{"compound": "reaction Mo(N(CH3)2)* → Mo* + N(CH3)2* on Mo/Si-terminated tetragonal MoSi2(110)", "method": "optB88-vdW//rev-vdW-DF2", "remark": "the same calculation in rev-vdW-DF2 missed its lab check", "ETS − EIS, with the adsorbed reactant as initial state [eV]": 0.97}
{"compound": "elementary step BF2* + * → BF* + F* on Pt(111)", "method": "RPBE//rev-vdW-DF2", "ETS − EIS, with the adsorbed reactant as initial state [eV]": 1.47}
{"compound": "dissociation of adsorbed CH3OH into CH3O* and H* on Rh(111) bearing 1.3 hexafluoroacetylacetonate per nm²", "system": "1.57 nm² cell, hfac: hexafluoroacetylacetonate", "method": "rev-vdW-DF2", "remark": "this method missed its lab check on clean surfaces' barriers; the barrier may be too high, as the path starts above the reactants' lowest state", "ETS − EIS, with the adsorbed reactant as initial state [eV]": 1.28, "reverse Ea relative to isolated adsorbed products [eV]": 1.13}
{"compound": "loss of one H atom from adsorbed CH3C(CH3)CH3 to the surface, forming CH3C(CH2)CH3* and H*, on Al-terminated NiAl(100)", "method": "r2SCAN+rVV10//rev-vdW-DF2", "remark": "the same calculation in rev-vdW-DF2 missed its lab check", "ETS − EIS, with the adsorbed reactant as initial state [eV]": 1.10}
{"compound": "HCOOH(ads) → COOH(ads) + H(ads) on Mo(110) at a N(CH3)2 precoverage of 4.5 nm⁻²", "system": "1.12 nm² cell", "method": "r2SCAN+rVV10//rev-vdW-DF2", "remark": "the same calculation in rev-vdW-DF2 missed its lab check on clean surfaces' barriers; the layer rearranges into a higher form than its reference, and a lower one may exist", "ETS − EIS, with the adsorbed reactant as initial state [eV]": 0.25, "reverse Ea relative to isolated adsorbed products [eV]": 1.05, "transition-state destabilisation relative to the clean surface, both energies referenced to the gas (positive = less stable) [eV]": 0.58}
{"compound": "reaction Ru(Me-amd)2(CO)2* → Ru(CH3NC(CH3)NCH2)(Me-amd)(CO)2* + H* on Ru(0001) precovered with 3.8 NH per nm²", "system": "1.59 nm² cell, Me-amd: N,N'-dimethylacetamidinate", "method": "rev-vdW-DF2", "remark": "this method missed its lab check on clean surfaces' barriers", "ETS − EIS, with the adsorbed reactant as initial state [eV]": 0.48, "apparent activation barrier, referenced to the gas-phase reactant [eV]": -3.23}
{"compound": "elementary step CH3C(O)2CHC(CH)O* + * → CH3C(O)2CHC(C)O* + H* on Ir(100)", "method": "optB88-vdW//rev-vdW-DF2", "remark": "the same calculation in rev-vdW-DF2 missed its lab check", "ETS − EIS, with the adsorbed reactant as initial state [eV]": 0.94}
{"compound": "reaction Al(CH3CH(CH2)CH3)2(Me-amd)* → Al(CH3CH(CH2)CH3)(Me-amd)* + CH3CH(CH2)CH3* on Al/Cu-terminated η2-CuAl(001) (axes b < c < a)", "system": "Me-amd: N,N'-dimethylacetamidinate", "method": "optB88-vdW//rev-vdW-DF2", "remark": "the same calculation in rev-vdW-DF2 missed its lab check", "ETS − EIS, with the adsorbed reactant as initial state [eV]": 0.50, "apparent activation barrier, referenced to the gas-phase reactant [eV]": -1.77}
{"compound": "the reaction Zr(CH3O)(MeCp)2(CH3)* → Zr(CH3O)(MeCp)2(CH2)* + H* on Al-terminated D023-ZrAl3(110)", "method": "rev-vdW-DF2", "remark": "this method missed its lab check", "ETS − EIS, with the adsorbed reactant as initial state [eV]": 0.66, "apparent activation barrier, referenced to the gas-phase reactant [eV]": -0.65}
{"compound": "reaction Hf(MeCp)(CH3)* → Hf(CH3)* + (MeCp)* on Hf/N-terminated HfN(100)", "method": "r2SCAN+rVV10//rev-vdW-DF2", "remark": "the same calculation in rev-vdW-DF2 missed its lab check; DFT didn't follow the whole path", "ETS − EIS, with the adsorbed reactant as initial state [eV]": 1.73}
{"compound": "reaction Co(acac)3* → Co(CH3C(O)CHC(CH2)O)(acac)2* + H* on Si-terminated CoSi2(111) precovered with 6.1 H per nm²", "system": "1.49 nm² cell, acac: acetylacetonate", "method": "rev-vdW-DF2", "remark": "this method missed its lab check on clean surfaces' barriers", "ETS − EIS, with the adsorbed reactant as initial state [eV]": 0.98}
{"compound": "decomposition of CH3CH2CH2CH2* to CH3CH2CH2CH* and H* on the Sc/Si-terminated (010) surface of ScSi indexed with c < a < b", "method": "rev-vdW-DF2", "remark": "this method missed its lab check", "ETS − EIS, with the adsorbed reactant as initial state [eV]": 1.68}
{"compound": "reaction AlH3(N(CH3)3)* → AlH3* + N(CH3)3* on Al-terminated RuAl(100) precovered with 2.5 Me-amd per nm²", "system": "1.61 nm² cell, Me-amd: N,N'-dimethylacetamidinate", "method": "optB88-vdW//rev-vdW-DF2", "remark": "the same calculation in rev-vdW-DF2 missed its lab check on clean surfaces' barriers; only an estimate, as no saddle converged", "ETS − EIS, with the adsorbed reactant as initial state [eV]": 0.43}
{"compound": "the reaction CH3N(CH2)CHC(CH2)O* → CH3N(CH)CHC(CH2)O* + H* on Ni/Si-terminated NiSi(010) (axes b < a < c)", "method": "r2SCAN+rVV10//rev-vdW-DF2", "remark": "the same calculation in rev-vdW-DF2 missed its lab check", "ETS − EIS, with the adsorbed reactant as initial state [eV]": 1.37}
{"compound": "reaction Si3H8* → SiH3SiH2* + SiH3* on Si-terminated C54-TiSi2(111) precovered with 4.4 CH3CH(CH3)O per nm²", "system": "1.36 nm² cell", "method": "RPBE//rev-vdW-DF2", "remark": "the surface itself rearranges; the layer rearranges into a lower form than its reference; an adsorbed state may be short-lived; it may split as it lands; the layer has a lower arrangement that the search missed; the saddle has no imaginary mode on a rigid slab; counts from the reactant's rearranged layer; the top may be too high, as its layer is in a higher form than the reactant's; the search may have missed a lower arrangement of the layer; the reactant is unbound in this method, so this means little", "ETS − EIS, with the adsorbed reactant as initial state [eV]": 3.92}
{"compound": "dissociation of SiH2I2* into SiH2I* and I* on the Si-terminated (112) surface of tetragonal WSi2 precovered with 14.5 Si/nm²", "system": "1.24 nm² cell", "method": "r2SCAN+rVV10//rev-vdW-DF2", "remark": "the same calculation in rev-vdW-DF2 missed its lab check on clean surfaces' barriers; the surface itself rearranges; the layer rearranges into a lower form than its reference; an adsorbed state may be short-lived; the barrier may be far too high, as the path may not begin at the reactant's lowest pose; the search may have missed a lower arrangement of the layer", "ETS − EIS, with the adsorbed reactant as initial state [eV]": 0.40}